Simulation summary

With binary-encounter-Bethe (BEB) theory on G0W0 levels//ωB97X-D3(BJ), we obtain for gaseous Ni(CO)3(py) (name: tricarbonyl(pyridine)nickel) (remark: not checked against measurements) a rate coefficient for ionization by electron impact (Maxwell–Boltzmann distribution, k_BT_e = 2 eV) of 9.9e-16 m³/s, a rate coefficient for ionization by electron impact (Maxwell–Boltzmann distribution, k_BT_e = 3 eV) of 6e-15 m³/s, a rate coefficient for ionization by electron impact (Maxwell–Boltzmann distribution, k_BT_e = 5 eV) of 3.3e-14 m³/s and a rate coefficient for ionization by electron impact (Maxwell–Boltzmann distribution, k_BT_e = 10 eV) of 1.7e-13 m³/s.
Calculations on gaseous SiMe2(NHMe) (name: dimethyl(methylamido)silicon) with binary-encounter-Bethe (BEB) theory on G0W0 levels//ωB97X-D3(BJ) (remark: not checked against measurements) yield a rate coefficient for ionization by electron impact (Maxwell–Boltzmann distribution, k_BT_e = 2 eV) of 8.4e-16 m³/s, a rate coefficient for ionization by electron impact (Maxwell–Boltzmann distribution, k_BT_e = 3 eV) of 4.8e-15 m³/s, a rate coefficient for ionization by electron impact (Maxwell–Boltzmann distribution, k_BT_e = 5 eV) of 2.6e-14 m³/s and a rate coefficient for ionization by electron impact (Maxwell–Boltzmann distribution, k_BT_e = 10 eV) of 1.2e-13 m³/s.
With binary-encounter-Bethe (BEB) theory on G0W0 levels//ωB97X-D3(BJ), we obtain for gaseous Rh(NH2) (name: amidorhodium) (remark: not checked against measurements) a rate coefficient for ionization by electron impact (Maxwell–Boltzmann distribution, k_BT_e = 2 eV) of 1.2e-15 m³/s, a rate coefficient for ionization by electron impact (Maxwell–Boltzmann distribution, k_BT_e = 3 eV) of 6.3e-15 m³/s, a rate coefficient for ionization by electron impact (Maxwell–Boltzmann distribution, k_BT_e = 5 eV) of 2.8e-14 m³/s and a rate coefficient for ionization by electron impact (Maxwell–Boltzmann distribution, k_BT_e = 10 eV) of 1.1e-13 m³/s.
With binary-encounter-Bethe (BEB) theory on G0W0 levels//ωB97X-D3(BJ), we obtain for gaseous BMe(OEt) (name: ethoxo(methyl)boron) (remark: not checked against measurements) a rate coefficient for ionization by electron impact (Maxwell–Boltzmann distribution, k_BT_e = 2 eV) of 4.3e-16 m³/s, a rate coefficient for ionization by electron impact (Maxwell–Boltzmann distribution, k_BT_e = 3 eV) of 2.8e-15 m³/s, a rate coefficient for ionization by electron impact (Maxwell–Boltzmann distribution, k_BT_e = 5 eV) of 1.6e-14 m³/s and a rate coefficient for ionization by electron impact (Maxwell–Boltzmann distribution, k_BT_e = 10 eV) of 8.5e-14 m³/s.
With binary-encounter-Bethe (BEB) theory on G0W0 levels//ωB97X-D3(BJ), we obtain for gaseous AlH(OSiH3) (name: hydrido(siloxo)aluminium) (remark: not checked against measurements) a rate coefficient for ionization by electron impact (Maxwell–Boltzmann distribution, k_BT_e = 2 eV) of 4.1e-16 m³/s, a rate coefficient for ionization by electron impact (Maxwell–Boltzmann distribution, k_BT_e = 3 eV) of 2.8e-15 m³/s, a rate coefficient for ionization by electron impact (Maxwell–Boltzmann distribution, k_BT_e = 5 eV) of 1.6e-14 m³/s and a rate coefficient for ionization by electron impact (Maxwell–Boltzmann distribution, k_BT_e = 10 eV) of 7.5e-14 m³/s.
Calculations on gaseous Ge(NCO)4 (name: tetrakis(isocyanato)germane) with binary-encounter-Bethe (BEB) theory on G0W0 levels//ωB97X-D3(BJ) (remark: not checked against measurements) yield a rate coefficient for ionization by electron impact (Maxwell–Boltzmann distribution, k_BT_e = 2 eV) of 1.7e-16 m³/s, a rate coefficient for ionization by electron impact (Maxwell–Boltzmann distribution, k_BT_e = 3 eV) of 1.9e-15 m³/s, a rate coefficient for ionization by electron impact (Maxwell–Boltzmann distribution, k_BT_e = 5 eV) of 1.6e-14 m³/s and a rate coefficient for ionization by electron impact (Maxwell–Boltzmann distribution, k_BT_e = 10 eV) of 1.1e-13 m³/s.
With binary-encounter-Bethe (BEB) theory on G0W0 levels//ωB97X-D3(BJ), we obtain for gaseous BH(iPr)2 (name: diisopropylborane) (remark: not checked against measurements) a rate coefficient for ionization by electron impact (Maxwell–Boltzmann distribution, k_BT_e = 2 eV) of 3.4e-16 m³/s, a rate coefficient for ionization by electron impact (Maxwell–Boltzmann distribution, k_BT_e = 3 eV) of 3.3e-15 m³/s, a rate coefficient for ionization by electron impact (Maxwell–Boltzmann distribution, k_BT_e = 5 eV) of 2.4e-14 m³/s and a rate coefficient for ionization by electron impact (Maxwell–Boltzmann distribution, k_BT_e = 10 eV) of 1.4e-13 m³/s.
Calculations on gaseous Cr(CO)4 (name: tetracarbonylchromium) with binary-encounter-Bethe (BEB) theory on G0W0 levels//ωB97X-D3(BJ) (remark: not checked against measurements) yield a rate coefficient for ionization by electron impact (Maxwell–Boltzmann distribution, k_BT_e = 2 eV) of 6.7e-16 m³/s, a rate coefficient for ionization by electron impact (Maxwell–Boltzmann distribution, k_BT_e = 3 eV) of 3.9e-15 m³/s, a rate coefficient for ionization by electron impact (Maxwell–Boltzmann distribution, k_BT_e = 5 eV) of 2.1e-14 m³/s and a rate coefficient for ionization by electron impact (Maxwell–Boltzmann distribution, k_BT_e = 10 eV) of 1e-13 m³/s.
With binary-encounter-Bethe (BEB) theory on G0W0 levels//ωB97X-D3(BJ), we obtain for gaseous (CF3CO)2O (name: trifluoroacetic anhydride) (remark: not checked against measurements) a rate coefficient for ionization by electron impact (Maxwell–Boltzmann distribution, k_BT_e = 2 eV) of 4.7e-17 m³/s, a rate coefficient for ionization by electron impact (Maxwell–Boltzmann distribution, k_BT_e = 3 eV) of 7.1e-16 m³/s, a rate coefficient for ionization by electron impact (Maxwell–Boltzmann distribution, k_BT_e = 5 eV) of 7.9e-15 m³/s and a rate coefficient for ionization by electron impact (Maxwell–Boltzmann distribution, k_BT_e = 10 eV) of 6.5e-14 m³/s.
Calculations on gaseous Fe(CO)3(py) (name: tricarbonyl(pyridine)iron) with binary-encounter-Bethe (BEB) theory on Hartree-Fock orbitals with an ωB97M-V threshold (remark: not checked against measurements) yield a rate coefficient for ionization by electron impact (Maxwell–Boltzmann distribution, k_BT_e = 2 eV) of 1.1e-15 m³/s, a rate coefficient for ionization by electron impact (Maxwell–Boltzmann distribution, k_BT_e = 3 eV) of 5.5e-15 m³/s, a rate coefficient for ionization by electron impact (Maxwell–Boltzmann distribution, k_BT_e = 5 eV) of 2.7e-14 m³/s and a rate coefficient for ionization by electron impact (Maxwell–Boltzmann distribution, k_BT_e = 10 eV) of 1.3e-13 m³/s.
Calculations on gaseous Mo(vtms)(CO)4 (name: tetracarbonyl(vinyltrimethylsilane)molybdenum) with binary-encounter-Bethe (BEB) theory on G0W0 levels//ωB97X-D3(BJ) (remark: not checked against measurements; a structure keeps a stray imaginary mode) yield a rate coefficient for ionization by electron impact (Maxwell–Boltzmann distribution, k_BT_e = 2 eV) of 1.6e-15 m³/s, a rate coefficient for ionization by electron impact (Maxwell–Boltzmann distribution, k_BT_e = 3 eV) of 9.6e-15 m³/s, a rate coefficient for ionization by electron impact (Maxwell–Boltzmann distribution, k_BT_e = 5 eV) of 5.3e-14 m³/s and a rate coefficient for ionization by electron impact (Maxwell–Boltzmann distribution, k_BT_e = 10 eV) of 2.6e-13 m³/s.
With binary-encounter-Bethe (BEB) theory on G0W0 levels//ωB97X-D3(BJ), we obtain for gaseous AuCl(C2H4) (name: chloro(ethylene)gold) (remark: not checked against measurements) a rate coefficient for ionization by electron impact (Maxwell–Boltzmann distribution, k_BT_e = 2 eV) of 4.6e-16 m³/s, a rate coefficient for ionization by electron impact (Maxwell–Boltzmann distribution, k_BT_e = 3 eV) of 3.7e-15 m³/s, a rate coefficient for ionization by electron impact (Maxwell–Boltzmann distribution, k_BT_e = 5 eV) of 2.3e-14 m³/s and a rate coefficient for ionization by electron impact (Maxwell–Boltzmann distribution, k_BT_e = 10 eV) of 1.1e-13 m³/s.
Calculations on gaseous N2F2 (name: difluorodiazene) with binary-encounter-Bethe (BEB) theory on Hartree-Fock orbitals with an ωB97M-V threshold (remark: not checked against measurements) yield a rate coefficient for ionization by electron impact (Maxwell–Boltzmann distribution, k_BT_e = 2 eV) of 1e-17 m³/s, a rate coefficient for ionization by electron impact (Maxwell–Boltzmann distribution, k_BT_e = 3 eV) of 1.7e-16 m³/s and a rate coefficient for ionization by electron impact (Maxwell–Boltzmann distribution, k_BT_e = 5 eV) of 2e-15 m³/s.
Calculations on gaseous Bi(vinyl) (name: vinylbismuth) with binary-encounter-Bethe (BEB) theory on G0W0 levels//ωB97X-D3(BJ) (remark: not checked against measurements) yield a rate coefficient for ionization by electron impact (Maxwell–Boltzmann distribution, k_BT_e = 2 eV) of 9.9e-16 m³/s, a rate coefficient for ionization by electron impact (Maxwell–Boltzmann distribution, k_BT_e = 3 eV) of 5.5e-15 m³/s, a rate coefficient for ionization by electron impact (Maxwell–Boltzmann distribution, k_BT_e = 5 eV) of 2.6e-14 m³/s and a rate coefficient for ionization by electron impact (Maxwell–Boltzmann distribution, k_BT_e = 10 eV) of 1e-13 m³/s.
Calculations on gaseous SiH2(PH3) (name: dihydrido(phosphine)silicon) with binary-encounter-Bethe (BEB) theory on G0W0 levels//ωB97X-D3(BJ) (remark: not checked against measurements) yield a rate coefficient for ionization by electron impact (Maxwell–Boltzmann distribution, k_BT_e = 2 eV) of 8.1e-16 m³/s, a rate coefficient for ionization by electron impact (Maxwell–Boltzmann distribution, k_BT_e = 3 eV) of 4.7e-15 m³/s, a rate coefficient for ionization by electron impact (Maxwell–Boltzmann distribution, k_BT_e = 5 eV) of 2.3e-14 m³/s and a rate coefficient for ionization by electron impact (Maxwell–Boltzmann distribution, k_BT_e = 10 eV) of 9.5e-14 m³/s.
Calculations on gaseous TiCpBr (name: bromo(cyclopentadienyl)titanium) with binary-encounter-Bethe (BEB) theory on G0W0 levels//ωB97X-D3(BJ) (remark: not checked against measurements) yield a rate coefficient for ionization by electron impact (Maxwell–Boltzmann distribution, k_BT_e = 2 eV) of 1e-15 m³/s, a rate coefficient for ionization by electron impact (Maxwell–Boltzmann distribution, k_BT_e = 3 eV) of 6.7e-15 m³/s, a rate coefficient for ionization by electron impact (Maxwell–Boltzmann distribution, k_BT_e = 5 eV) of 3.6e-14 m³/s and a rate coefficient for ionization by electron impact (Maxwell–Boltzmann distribution, k_BT_e = 10 eV) of 1.6e-13 m³/s.